DFT results

* SnBiSbS4, neutral Bi-on-Sb antisite defect in a sheet, 28-atom cell: PBE+D3(BJ) (remark: doubtful) electron affinity 5.23 eV
* Mg2HfSnO6 (R3): SevenNet-0 (machine-learned potential) shear modulus (Hill average) 79.20 GPa, Young's modulus (Hill average) 203.3 GPa, elastic constant C11 269.1 GPa, elastic constant C12 114.2 GPa, elastic constant C13 101.3 GPa, elastic constant C33 239.7 GPa
* B31 nickel monosilicide(001) surface, 8.3 Å film: DFT-PBEsol work function 4.53 eV [experiment: NiSi (Pnma): work function 4.82 eV]
* Sb2O3 (Pccn), (001) surface, 5.4 Å film: DFT-PBE (remark: doubtful: it includes the strain energy of another functional's geometry) surface energy 0.80 J/m²
* MnZrO3 (R-3), neutral H interstitial, 40-atom cell: DFT (LDA) calculated widest gap near the Fermi level 0.801 eV, calculated gap between filled and empty levels 0.478 eV
* tetragonal LaC2 (I4/mmm), (001) surface, 19.6 Å film: DFT-PBEsol mean distance to the nearest neighbour 1.717 Å, distance between the film's outermost nuclei 17.55 Å, shortest distance between two atoms 1.288 Å
* bismuth bromide (P-31m): PBE+D3 calculated smallest direct gap 2.614 eV
* ordered Sn1.5Ge1.5N4 (Pm), neutral N-site vacancy (site 2 of 8), 28-atom cell, from the pure elements: DFT-PBE (remark: doubtful: it includes the strain energy of another functional's geometry) defect formation energy 1.34 eV